- K2LiAg3V2O8 (P-4, no. 81), under biaxial strain of -1% in the (001) plane: PBEsol effective mass of electrons 0.84 mₑ
- thionyl dichloride (P21/m, no. 11): r2SCAN+D3(BJ) (remark: doubtful) effective mass of electrons 2.46 mₑ
- Ba3In2O6 (I4/mmm, no. 139), [100] axis strained by +1.5%, remaining dimensions unchanged: optB88-vdW effective mass of electrons 0.29 mₑ
- Ca3OTe2 (P-3m1, no. 164): LDA effective mass of electrons 0.41 mₑ
- KVCl6 (F-43m, no. 216), +2% uniaxial deformation along [111]: HSE06 (remark: doubtful) effective mass of electrons 2.29 mₑ
- C10H18Br2N4S2Sn (P-1, no. 2): HSE06+D3(BJ) (remark: doubtful) effective mass of electrons 2.43 mₑ
- AlBiO3 (P-3m1, no. 164): r2SCAN effective mass of electrons 0.40 mₑ
- Cu3AgZn2Si2S8 (C2, no. 5): r2SCAN effective mass of electrons 0.24 mₑ
- Ga7AlS8 (P3m1, no. 156), under biaxial strain of +1% in the (0001) plane: r2SCAN+D3(BJ) effective mass of electrons 0.64 mₑ
- C26H26Br2N2O3 (P-1, no. 2): r2SCAN+D3(BJ) (remark: doubtful) effective mass of electrons 6.08 mₑ
- MgCd3Se4 (R3m, no. 160): TASK effective mass of electrons 0.18 mₑ
- C8H18N2O4 (C2/m, no. 12), under 2 GPa: r2SCAN+D3(BJ) (remark: doubtful) effective mass of electrons 1.83 mₑ